Simulation summary

Q: What does optB88-vdW//r2SCAN+rVV10 give for a full inhibitor layer of ethanol (bound by EtOH → C2H5O* + H*, opening a bond of the surface) on Si(100)-(2×1), with one H on each dimer atom (1.18 nm² cell, 3.4 molecules per nm²) (remark: r2SCAN+rVV10 missed its lab check on layers' densities and losses; this layer may not form)?
A: The mean reaction energy per molecule is -0.90 eV and the reaction energy of putting back the most weakly held molecule is -0.68 eV.

Q: What does transition-state theory on ωB97M-V//r2SCAN+rVV10 give for (ethylcyclopentadienyl)(pyrrolyl)ruthenium adsorbed on a full inhibitor layer of bis(dimethylamino)dimethylsilane (bound by SiMe2(NMe2)2 + H* → SiC4H12N* + C2H7N; 2.1 per nm²), less one molecule per cell, on amorphous SiO2 surface with an OH density of 4.1 nm⁻² (1.45 nm² supercell) (remark: not checked against measurements; one patch of a glass that a learned potential made; the reference layer relaxed to a lower form; the slab has a lower form; with estimated vibrations)?
A: The Arrhenius activation energy of molecular desorption (250 °C) is 0.98 eV, the log10 of the rate constant of molecular desorption in s⁻¹ (150 °C) is 6.2, the log10 of the rate constant of molecular desorption in s⁻¹ (250 °C) is 8.5 and the log10 of the rate constant of molecular desorption in s⁻¹ (350 °C) is 10.0.

Q: What does r2SCAN+rVV10 give for an S atom (bonded to C, and to 2 Ru of the surface) of intact adsorbed COS on Ru(0001)-p(2×2)-O (θ = 1/4, hcp sites) (areal coverage of 0.99 per square nanometer) (remark: partly dissociated, with a bond stretched by over 18%; at best metastable, as a reacted form is lower)?
A: The bond length S-C is 1.84 Å, the shortest bond length S-Ru (to the surface) is 2.36 Å, the longest bond length S-Ru (to the surface) is 2.37 Å and the height above the adsorbate-free surface's top heavy atom is 0.9 Å.

Task: estimate the rev-vdW-DF2 result for Al(CH3CH(CH2)CH3)Br adsorbed on Al-terminated Al3Ti(110) (remark: this method missed its lab check).
Answer: formation energy (against Al(s), HBr(g), CH4(g) and H2(g)) 0.04 eV

Q: What does rev-vdW-DF2 give for gaseous C4H11ClGe (SMILES [CH3][Ge]([CH3])([CH3])[CH2]Cl) (from the crystal with space group Pna21, 4 formula units per primitive cell, hypothetical packing copied from the Si analogue)?
A: The dipole moment is 2.11 D, the lowest harmonic wavenumber is 53 cm-1 and the mean Ge-C bond length is 1.966 Å.

Q: What does LAK give for Ni5Sb2 in #12 (relaxed using the r2SCAN functional, b the shortest axis and a the longest)?
A: The product ρλ of resistivity and mean free path (constant mean free path, from the conductivity's mean over directions) is 10.0 ×10⁻¹⁶ Ω m².

Q: What does r2SCAN+rVV10 give for rock salt GaN with Ca on 12.5% of the cation sites and compensating vacancies on 4.17% of the N sites (stress-free, one quasi-random Ga42Ca6N46 cell)?
A: The volume per cation site is 21.47 Å³.

Task: estimate the PBEsol result for HfO2 (Pca2₁) doped with Te at 3.12% of the cation sublattice (zero stress, single Hf31TeO64 SQS, single domain, axis 1 ∥ long axis, axis 3 ∥ P (fluorite reference)) (remark: not checked against measurements).
Answer: piezoelectric constant d33 -1.7 pm/V, piezoelectric constant d31 -2.9 pm/V, piezoelectric constant d32 -1.8 pm/V, piezoelectric constant d15 -2.7 pm/V, piezoelectric constant d24 7.1 pm/V and piezoelectric constant d33,f of a clamped film (along c) -3.17 pm/V

Q: What does HSE06 on r2SCAN geometries give for a Zn atom (bonded to 4 O at 1.91 to 2.09 Å) in amorphous indium-zinc oxide (2:1 In:Zn) (quenched structure 2, no defects) (remark: such values missed their lab check; a learned potential made the glass)?
A: The quadrupole coupling C_Q of ⁶⁷Zn is 24.5 MHz.

Q: What does PBE0-D3(BJ)//ωB97X-D3(BJ) give for the gas-phase ion-pair formation e⁻ + ZrF4(NCMe) → ZrF3(NCMe)⁺ + F⁻ + e⁻ (NCMe: acetonitrile) (remark: not checked against measurements)?
A: The thermochemical threshold energy at 0 K is 8.88 eV.

Q: What does r2SCAN give for a free-standing (111) slab, 0.61 nm thick, of CoSi2 in #225 (6 atomic layers thick, terminated on each side by Si 0.77 Å above the next Co plane before relaxation, ordered top-side Cl adsorption at 8.2×10¹⁴ atoms/cm², [10-1] transport at 300 K, resolved by projection onto atom-centered spheres)?
A: The share of the ballistic conductance (layer 6 from the top, Si) is 8.6 %.

Task: estimate the transition-state theory on r2SCAN+rVV10 result for the reaction MoO2Cl2 → MoO2Cl* + Cl* at a full inhibitor layer of butylphosphonic acid (bound by BuPO3H2 + OH* → PC4H10O3* + H2O; 3.3 per nm²), less one molecule per cell, on amorphous HfO2 with 6.7 OH per nm² (1.19 nm² cell, gas at 10 Pa) (remark: not checked against measurements; one patch of a glass that a learned potential made; with estimated vibrations).
Answer: log10 of the prefactor of the reaction from the adsorbed state in s⁻¹ (400 °C) 13.4 and log10 of the rate constant of the reaction from the adsorbed state in s⁻¹ (400 °C) 10.6